Calculated properties

Formula; System; Method; Remark; Result
wz-AlN:Mg,Zr with 8.33% Mg and 8.33% Zr as percentages of all cation sites; (0001) thin film under +3% biaxial strain, one quasirandom Al40Mg4Zr4N48 supercell; r2SCAN+rVV10; -; "mean atomic charge of Al from Bader analysis 2.49 e; mean atomic charge of Mg from Bader analysis 1.70 e; mean atomic charge of Zr from Bader analysis 2.31 e; mean atomic charge of N from Bader analysis -2.41 e"
amorphous InGaZnO4 of low density (5.53 g/cm³); O atom (bonded to 1 In, 1 Ga and 2 Zn at 1.90 to 2.12 Å), defect-free, quenched sample 7; r²SCAN; "such values missed their lab check; a learned potential made the glass"; "electric quadrupole coupling constant C_Q of the O-17 nucleus -1.65 MHz; quadrupole asymmetry parameter η 0.53"